First-principles data

wurtzite AlN, defect pair of carbon on the nitrogen site and carbon on the nitrogen site, charge +3, spin 1/2, about Cs symmetry, nucleus: Al with 4 N at 1.87 to 1.91 Å, 3.8 Å from the atom with the most spin, mean of 2 alike; hybrid DFT (HSE06) (remark: the isotropic part lacks core polarization); isotropic component of the aluminum-27 hyperfine interaction: 4.69 MHz; ²⁷Al anisotropic hyperfine constant b (A∥ = a + 2b): 0.41 MHz
sapphire (Al₂O₃), defect pair of yttrium on the aluminum site and yttrium on the aluminum site, charge +1, spin 1/2, about C1 symmetry, nucleus: Al with 6 O at 1.80 to 2.01 Å, 1.97 Å from the atom with the most spin; r²SCAN on HSE06 geometries (remark: the isotropic part lacks core polarization); isotropic component of the aluminum-27 hyperfine interaction: -13.8 MHz; ²⁷Al anisotropic hyperfine constant b (A∥ = a + 2b): -0.48 MHz